DFT results

BiCd2Pb3 [No. 141], (118) surface plane by r2SCAN -> work function Φ 3.95 eV
TiSb2 [Pnnm], (051) surface by r²SCAN+rVV10 -> work function Φ 4.56 eV
Cd2PbTe4 [No. 121], (001) surface plane by r²SCAN+rVV10 -> work function Φ 4.67 eV
CeCoGa [No. 12], (31-1) surface plane, NSP calculation by PBEsol -> work function Φ 3.37 eV
MgPt2Ti [No. 59], (102) surface plane by r2SCAN -> work function Φ 4.07 eV
AlGe2Ho2 [No. 71], (112) surface plane by r2SCAN -> work function Φ 3.81 eV
La2SnSb2Te3 [P4/nmm], (001) surface by PBEsol -> work function Φ 4.35 eV
Ge3Ni4Si [No. 11], (10-2) surface plane, NSP calculation by r²SCAN+rVV10 -> work function Φ 5.02 eV
Al19Cu6Se32 [No. 111], (001) surface plane by r2SCAN -> work function Φ 5.13 eV
GaSnY2 [No. 11], (10-1) surface plane by r2SCAN -> work function Φ 2.73 eV
Os2PTb [No. 14], (011) surface plane by r2SCAN -> work function Φ 2.77 eV
ZrCuGe2 [P4/nmm], (102) surface by r2SCAN -> work function Φ 4.40 eV
Nb2Re [No. 164], (11-20) surface plane by r2SCAN -> work function Φ 4.46 eV
RhTe6Zr2 [No. 164], (0001) surface plane by r2SCAN -> work function Φ 4.90 eV
Au4CsCu [No. 65], (201) surface plane by r2SCAN -> work function Φ 3.48 eV
Ba2GaGeN [No. 11], (20-1) surface plane by r²SCAN+rVV10 -> work function Φ 2.65 eV
Ni6RuZn [No. 141], (102) surface plane by r2SCAN -> work function Φ 5.00 eV
FeNiP [No. 129], (201) surface plane by r2SCAN -> work function Φ 4.65 eV
211 MAX phase AlCTa2, (10-10) surface plane by r2SCAN -> work function Φ 4.02 eV
Ir2SnTe [No. 59], (001) surface plane by r2SCAN -> work function Φ 4.87 eV
CaGa2Ni [No. 63], (130) surface plane, NSP calculation by r2SCAN -> work function Φ 3.59 eV
Be4Ga2Si5Th5 [No. 164], (0001) surface plane by r2SCAN -> work function Φ 4.57 eV
CoFe6Mn [No. 166], (10-17) surface plane by r2SCAN -> work function Φ 3.89 eV
Ga3Ni2Pt [No. 19], (012) surface plane, NSP calculation by r2SCAN -> work function Φ 4.79 eV